First-principles data

r2SCAN run on ZrWO4 in P-421m finished: ρ_calc = 7.79 g/cm^3, energy relative to the most stable decomposition products = 65 meV atom⁻¹, cohesive energy per atom = 7.03 eV atom⁻¹, DOS at the Fermi level = 0.06 per eV per atom
r2SCAN run on WFeSi2 in P2_1, monoclinic finished: ρ_calc = 9.81 g/cm^3, energy relative to the most stable decomposition products = 70 meV atom⁻¹, cohesive energy per atom = 5.71 eV atom⁻¹, DOS at the Fermi level = 0.34 per eV per atom
r2SCAN run on Al2B in P-3m1, trigonal finished: ρ_calc = 2.85 g/cm^3, energy relative to the most stable decomposition products = 50 meV atom⁻¹, cohesive energy per atom = 4.44 eV atom⁻¹, DOS at the Fermi level = 0.24 per eV per atom
r2SCAN run on K2NiP in P-6m2, hexagonal finished: ρ_calc = 2.47 g/cm^3, energy relative to the most stable decomposition products = 28 meV atom⁻¹, DOS at the Fermi level = 0.32 per eV per atom
r2SCAN run on NaPbNdIrO6 in P21 finished: ρ_calc = 8.27 g/cm^3, energy relative to the most stable decomposition products = 3 meV atom⁻¹
r2SCAN+U run on Fe9Ti3O16 in P1, triclinic finished: ρ_calc = 4.85 g/cm^3, energy relative to the most stable decomposition products = 14 meV atom⁻¹
r2SCAN run on LaMo3N5 in P4/mmm, tetragonal finished: ρ_calc = 7.51 g/cm^3, energy relative to the most stable decomposition products = 106 meV atom⁻¹, cohesive energy per atom = 5.76 eV atom⁻¹, DOS at the Fermi level = 0.30 per eV per atom
r2SCAN run on Ta3Ni4Sn4 in I-42m, tetragonal finished: ρ_calc = 10.00 g/cm^3, energy relative to the most stable decomposition products = 59 meV atom⁻¹, cohesive energy per atom = 5.23 eV atom⁻¹, DOS at the Fermi level = 0.59 per eV per atom
r2SCAN run on FeRhAl2 in P4/mmm, tetragonal finished: ρ_calc = 6.90 g/cm^3, energy relative to the most stable decomposition products = 40 meV atom⁻¹, cohesive energy per atom = 4.99 eV atom⁻¹, DOS at the Fermi level = 0.49 per eV per atom
r2SCAN run on Ba2Sc2Se5 in C2/c, monoclinic finished: ρ_calc = 4.70 g/cm^3, energy relative to the most stable decomposition products = 63 meV atom⁻¹, cohesive energy per atom = 4.87 eV atom⁻¹
r2SCAN+rVV10 run on TlAs in F-43m finished: ρ_calc = 7.67 g/cm^3, energy relative to the most stable decomposition products = 112 meV atom⁻¹, cohesive energy per atom = 2.61 eV atom⁻¹, DOS at the Fermi level = 0.02 per eV per atom
r2SCAN run on CoPN2 in Fdd2, orthorhombic finished: ρ_calc = 5.17 g/cm^3, energy relative to the most stable decomposition products = 127 meV atom⁻¹, cohesive energy per atom = 4.61 eV atom⁻¹